{"compound": "amorphous InGaZnO4 of low density (5.53 g/cm³)", "system": "In atom (bonded to 4 O and 1 H; to 5 O without the defect; 2.35 Å from the defect) at an O vacancy holding one H (charge +1; as H on metal; the missing O was bonded to 1 In, 2 Ga and 1 Zn; nearest metals Ga at 1.7 Å, In at 2.5 Å, Ga at 2.6 Å, Zn at 2.7 Å and Ga at 3.4 Å)", "method": "DFT (r2SCAN)", "remark": "not checked against measurements; a learned potential made the glass; without the cell's charged background, about 0.2 eV higher per unit of positive charge; with the core hole its sign may differ", "initial-state In 1s core-level binding energy shift relative to the In average in the defect-free film [eV]": 0.05, "change in the atom's initial-state In 1s binding energy on introducing the defect [eV]": 0.18}
{"compound": "amorphous multicomponent oxide with In, Ga and Zn cations in a mole ratio of 2:1:2", "system": "In atom (bonded to 5 O; 3.70 Å from the defect) at an O vacancy holding one H (charge +1; as H on metal; the missing O was bonded to 1 In, 1 Ga and 1 Zn; nearest metals Ga at 1.8 Å, Zn at 1.9 Å, In at 2.2 Å, In at 3.5 Å and Ga at 3.5 Å)", "method": "DFT (r2SCAN)", "remark": "not checked against measurements; a learned potential made the glass; without the cell's charged background, about 0.2 eV higher per unit of positive charge; with the core hole its sign may differ", "initial-state In 1s core-level binding energy shift relative to the In average in the defect-free film [eV]": 0.29, "change in the atom's initial-state In 1s binding energy on introducing the defect [eV]": 0.09}
{"compound": "amorphous multicomponent oxide with In, Ga and Zn cations in a mole ratio of 2:2:1", "system": "In atom (bonded to 6 O; 2.67 Å from the defect) at interstitial H (charge -1; as a hydroxyl; nearest metals Ga at 2.6 Å, In at 2.6 Å, Ga at 2.6 Å, In at 2.7 Å and Ga at 3.1 Å)", "method": "DFT (r2SCAN)", "remark": "not checked against measurements; a learned potential made the glass; it may ionize in a larger cell; metals trap two of the electrons, and in HSE06 such forms are almost never as stable as charge +1; without the cell's charged background, about 0.2 eV higher per unit of positive charge; with the core hole its sign may differ", "initial-state In 1s core-level binding energy shift relative to the In average in the defect-free film [eV]": 0.44, "change in the atom's initial-state In 1s binding energy on introducing the defect [eV]": 0.26}
{"compound": "amorphous indium-gallium oxide (1:1 In:Ga)", "system": "In atom (bonded to 6 O; 3.53 Å from the defect) (the higher in shift of 2 such) at interstitial H (charge -1; as H on metal; nearest metals Ga at 1.6 Å, In at 1.8 Å, Ga at 3.3 Å, In at 3.3 Å and In at 3.5 Å)", "method": "DFT (r2SCAN)", "remark": "not checked against measurements; a learned potential made the glass; usually not the lowest form at this charge; includes a lasting rearrangement of the glass; without the cell's charged background, about 0.2 eV higher per unit of positive charge; with the core hole its sign may differ", "initial-state In 1s core-level binding energy shift relative to the In average in the defect-free film [eV]": -0.12, "change in the atom's initial-state In 1s binding energy on introducing the defect [eV]": -0.01}
{"compound": "amorphous In-Ga-Zn oxide (In:Ga:Zn = 3:1:2)", "system": "In atom (bonded to 5 O; 2.79 Å from the defect) at interstitial H (charge -1; as H on metal; nearest metals In at 1.7 Å, Zn at 2.4 Å, Zn at 2.4 Å, Zn at 2.5 Å and In at 2.8 Å)", "method": "DFT (r2SCAN)", "remark": "not checked against measurements; a learned potential made the glass; usually not the lowest form at this charge; without the cell's charged background, about 0.2 eV higher per unit of positive charge; with the core hole its sign may differ", "initial-state In 1s core-level binding energy shift relative to the In average in the defect-free film [eV]": 0.13, "change in the atom's initial-state In 1s binding energy on introducing the defect [eV]": -0.09}
{"compound": "amorphous multicomponent oxide with In, Ga and Zn cations in a mole ratio of 5:1:6", "system": "In atom (bonded to 6 O; 3.16 Å from the defect) at interstitial H (charge -1; as H on metal; nearest metals Ga at 1.6 Å, Ga at 2.4 Å, Zn at 2.4 Å, Zn at 2.9 Å and In at 3.2 Å)", "method": "DFT (r2SCAN)", "remark": "not checked against measurements; a learned potential made the glass; usually not the lowest form at this charge; without the cell's charged background, about 0.2 eV higher per unit of positive charge; with the core hole its sign may differ", "initial-state In 1s core-level binding energy shift relative to the In average in the defect-free film [eV]": 0.33, "change in the atom's initial-state In 1s binding energy on introducing the defect [eV]": 0.27}
{"compound": "non-crystalline In2O3", "system": "In atom (bonded to 6 O; 3.14 Å from the defect) at an O vacancy (charge +2; the missing O was bonded to 4 In; nearest metals In at 2.3 Å, In at 2.5 Å, In at 2.5 Å, In at 2.6 Å and In at 3.1 Å)", "method": "DFT (r2SCAN)", "remark": "not checked against measurements; a learned potential made the glass; without the cell's charged background, about 0.2 eV higher per unit of positive charge; with the core hole its sign may differ", "initial-state In 1s core-level binding energy shift relative to the In average in the defect-free film [eV]": 0.36, "change in the atom's initial-state In 1s binding energy on introducing the defect [eV]": 0.04}
{"compound": "amorphous In-Ga-Zn oxide (In:Ga:Zn = 1:2:1)", "system": "In atom (bonded to 6 O; 3.59 Å from the defect) at interstitial H (charge -1; as a hydroxyl; nearest metals Ga at 2.5 Å, Ga at 2.6 Å, Ga at 2.6 Å, In at 2.7 Å and Ga at 3.4 Å)", "method": "DFT (r2SCAN)", "remark": "not checked against measurements; a learned potential made the glass; metals trap two of the electrons, and in HSE06 such forms are almost never as stable as charge +1; includes a lasting rearrangement of the glass; without the cell's charged background, about 0.2 eV higher per unit of positive charge; with the core hole its sign may differ", "initial-state In 1s core-level binding energy shift relative to the In average in the defect-free film [eV]": -0.17, "change in the atom's initial-state In 1s binding energy on introducing the defect [eV]": -0.03}
{"compound": "amorphous multicomponent oxide with In, Ga and Zn cations in a mole ratio of 3:1:1", "system": "In atom (bonded to 5 O; 2.54 Å from the defect) at interstitial H (charge -1; as a hydroxyl; nearest metals In at 2.4 Å, In at 2.5 Å, In at 2.9 Å, Ga at 2.9 Å and Ga at 3.3 Å)", "method": "DFT (r2SCAN)", "remark": "not checked against measurements; a learned potential made the glass; metals trap two of the electrons, and in HSE06 such forms are almost never as stable as charge +1; without the cell's charged background, about 0.2 eV higher per unit of positive charge; with the core hole its sign may differ", "initial-state In 1s core-level binding energy shift relative to the In average in the defect-free film [eV]": 0.16, "change in the atom's initial-state In 1s binding energy on introducing the defect [eV]": -0.30}
{"compound": "amorphous In-Zn oxide (In:Zn = 1:3)", "system": "In atom (bonded to 5 O; 3.75 Å from the defect) at an O vacancy (charge +2; the missing O was bonded to 1 In and 4 Zn; nearest metals Zn at 2.0 Å, Zn at 2.0 Å, In at 2.3 Å, Zn at 2.8 Å and Zn at 2.9 Å)", "method": "DFT (r2SCAN)", "remark": "not checked against measurements; a learned potential made the glass; without the cell's charged background, about 0.2 eV higher per unit of positive charge; with the core hole its sign may differ", "initial-state In 1s core-level binding energy shift relative to the In average in the defect-free film [eV]": 0.32, "change in the atom's initial-state In 1s binding energy on introducing the defect [eV]": -0.06}
{"compound": "amorphous multicomponent oxide with In, Ga and Zn cations in a mole ratio of 1:3:2", "system": "In atom (bonded to 6 O; 3.81 Å from the defect) at an O vacancy holding one H (charge -1; as H on metal; the missing O was bonded to 1 In and 3 Ga; nearest metals Ga at 1.8 Å, Ga at 2.2 Å, In at 2.2 Å, Ga at 2.4 Å and Ga at 3.0 Å)", "method": "DFT (r2SCAN)", "remark": "not checked against measurements; a learned potential made the glass; metals trap two of the electrons, and in HSE06 such forms are almost never as stable as charge +1; includes a lasting rearrangement of the glass; without the cell's charged background, about 0.2 eV higher per unit of positive charge; with the core hole its sign may differ", "initial-state In 1s core-level binding energy shift relative to the In average in the defect-free film [eV]": 0.13, "change in the atom's initial-state In 1s binding energy on introducing the defect [eV]": -0.05}
{"compound": "amorphous multicomponent oxide with In, Ga and Zn cations in a mole ratio of 10:1:1", "system": "In atom (bonded to 6 O; 2.65 Å from the defect) at interstitial H (charge +1; as a hydroxyl; nearest metals In at 2.5 Å, In at 2.7 Å, Zn at 2.7 Å, In at 2.9 Å and In at 3.1 Å)", "method": "DFT (r2SCAN)", "remark": "not checked against measurements; a learned potential made the glass; without the cell's charged background, about 0.2 eV higher per unit of positive charge; with the core hole its sign may differ", "initial-state In 1s core-level binding energy shift relative to the In average in the defect-free film [eV]": 0.12, "change in the atom's initial-state In 1s binding energy on introducing the defect [eV]": 0.43}
{"compound": "amorphous In-Ga-Zn oxide (In:Ga:Zn = 2:1:1)", "system": "In atom (bonded to 4 O and 1 H; to 5 O without the defect; 2.17 Å from the defect) at an O vacancy holding one H (charge +1; as H on metal; the missing O was bonded to 3 In and 1 Zn; nearest metals Zn at 1.9 Å, In at 2.2 Å, In at 2.4 Å, In at 2.6 Å and In at 3.5 Å)", "method": "DFT (r2SCAN)", "remark": "not checked against measurements; a learned potential made the glass; without the cell's charged background, about 0.2 eV higher per unit of positive charge; with the core hole its sign may differ", "initial-state In 1s core-level binding energy shift relative to the In average in the defect-free film [eV]": 0.51, "change in the atom's initial-state In 1s binding energy on introducing the defect [eV]": 0.24}
{"compound": "amorphous In-Ga-Zn oxide (In:Ga:Zn = 5:1:3)", "system": "In atom (bonded to 6 O; 3.84 Å from the defect) at an O vacancy holding one H (charge +1; as H on metal; the missing O was bonded to 3 In and 1 Zn; nearest metals In at 2.0 Å, In at 2.4 Å, In at 2.5 Å, Zn at 2.9 Å and In at 3.4 Å)", "method": "DFT (r2SCAN)", "remark": "not checked against measurements; a learned potential made the glass; the structure isn't a minimum in HSE06; without the cell's charged background, about 0.2 eV higher per unit of positive charge; with the core hole its sign may differ", "initial-state In 1s core-level binding energy shift relative to the In average in the defect-free film [eV]": -0.29, "change in the atom's initial-state In 1s binding energy on introducing the defect [eV]": -0.08}
{"compound": "amorphous multicomponent oxide with In, Ga and Zn cations in a mole ratio of 4:1:1", "system": "In atom (bonded to 5 O and 1 H; to 6 O without the defect; 2.32 Å from the defect) at an O vacancy holding one H (charge +1; as H on metal; the missing O was bonded to 2 In and 2 Ga; nearest metals Ga at 1.8 Å, Ga at 2.0 Å, In at 2.3 Å, In at 2.4 Å and Ga at 3.4 Å)", "method": "DFT (r2SCAN)", "remark": "not checked against measurements; a learned potential made the glass; without the cell's charged background, about 0.2 eV higher per unit of positive charge; with the core hole its sign may differ", "initial-state In 1s core-level binding energy shift relative to the In average in the defect-free film [eV]": 0.09, "change in the atom's initial-state In 1s binding energy on introducing the defect [eV]": 0.43}
{"compound": "amorphous In-Ga oxide (In:Ga = 3:1)", "system": "In atom (bonded to 4 O; 3.94 Å from the defect) at interstitial H (charge +1; as a hydroxyl; nearest metals In at 2.5 Å, In at 2.7 Å, In at 2.7 Å, In at 2.9 Å and In at 3.2 Å)", "method": "DFT (r2SCAN)", "remark": "not checked against measurements; a learned potential made the glass; without the cell's charged background, about 0.2 eV higher per unit of positive charge; with the core hole its sign may differ", "initial-state In 1s core-level binding energy shift relative to the In average in the defect-free film [eV]": 0.51, "change in the atom's initial-state In 1s binding energy on introducing the defect [eV]": -0.04}
{"compound": "amorphous In-Ga-Zn oxide (In:Ga:Zn = 1:1:4)", "system": "In atom (with a share of the trapped electrons; neighbours O at 2.17, 2.20, 2.23, 2.27 and 2.57 Å; nearest metal Ga at 2.82 Å; 1.77 Å from the defect) at an O vacancy (charge 0; the missing O was bonded to 1 In, 1 Ga and 1 Zn; nearest metals Ga at 1.4 Å, In at 1.8 Å, Zn at 2.5 Å, In at 3.5 Å and In at 3.5 Å)", "method": "DFT (r2SCAN)", "remark": "not checked against measurements; a learned potential made the glass; with the core hole its sign may differ", "initial-state In 1s core-level binding energy shift relative to the In average in the defect-free film [eV]": 0.19, "change in the atom's initial-state In 1s binding energy on introducing the defect [eV]": 0.45}
{"compound": "amorphous In-Zn oxide (In:Zn = 5:1)", "system": "In atom (with a share of the trapped electrons; neighbours O at 2.13, 2.28 and 2.31 Å; nearest metal In at 3.19 Å; 3.54 Å from the defect) at interstitial H (charge -1; as a hydroxyl; nearest metals Zn at 2.4 Å, Zn at 2.5 Å, In at 2.7 Å, In at 2.7 Å and In at 3.5 Å)", "method": "DFT (r2SCAN)", "remark": "not checked against measurements; a learned potential made the glass; it may ionize in a larger cell; metals trap two of the electrons, and in HSE06 such forms are almost never as stable as charge +1; includes a lasting rearrangement of the glass; without the cell's charged background, about 0.2 eV higher per unit of positive charge; with the core hole its sign may differ", "initial-state In 1s core-level binding energy shift relative to the In average in the defect-free film [eV]": 0.31, "change in the atom's initial-state In 1s binding energy on introducing the defect [eV]": 0.28}
{"compound": "amorphous indium-gallium oxide (2:1 In:Ga)", "system": "In atom (bonded to 6 O; 3.63 Å from the defect) at interstitial H (charge +1; as a hydroxyl; nearest metals Ga at 2.4 Å, In at 2.4 Å, Ga at 2.6 Å, Ga at 2.6 Å and In at 2.8 Å)", "method": "DFT (r2SCAN)", "remark": "not checked against measurements; a learned potential made the glass; includes a lasting rearrangement of the glass; without the cell's charged background, about 0.2 eV higher per unit of positive charge; with the core hole its sign may differ", "initial-state In 1s core-level binding energy shift relative to the In average in the defect-free film [eV]": 0.50, "change in the atom's initial-state In 1s binding energy on introducing the defect [eV]": 0.01}
{"compound": "amorphous multicomponent oxide with In, Ga and Zn cations in a mole ratio of 1:1:2", "system": "In atom (bonded to 6 O; 3.62 Å from the defect) at interstitial H (charge -1; as H on metal; nearest metals Zn at 1.7 Å, Ga at 1.7 Å, Zn at 2.9 Å, Zn at 3.0 Å and In at 3.3 Å)", "method": "DFT (r2SCAN)", "remark": "not checked against measurements; a learned potential made the glass; usually not the lowest form at this charge; includes a lasting rearrangement of the glass; without the cell's charged background, about 0.2 eV higher per unit of positive charge; with the core hole its sign may differ", "initial-state In 1s core-level binding energy shift relative to the In average in the defect-free film [eV]": -0.14, "change in the atom's initial-state In 1s binding energy on introducing the defect [eV]": -0.20}
{"compound": "amorphous multicomponent oxide with In, Ga and Zn cations in a mole ratio of 2:1:3", "system": "In atom (bonded to 6 O; 3.39 Å from the defect) at interstitial H (charge -1; as H on metal; nearest metals Zn at 1.6 Å, Zn at 1.7 Å, In at 2.9 Å, In at 3.1 Å and Zn at 3.3 Å)", "method": "DFT (r2SCAN)", "remark": "not checked against measurements; a learned potential made the glass; usually not the lowest form at this charge; without the cell's charged background, about 0.2 eV higher per unit of positive charge; with the core hole its sign may differ", "initial-state In 1s core-level binding energy shift relative to the In average in the defect-free film [eV]": 0.26, "change in the atom's initial-state In 1s binding energy on introducing the defect [eV]": -0.09}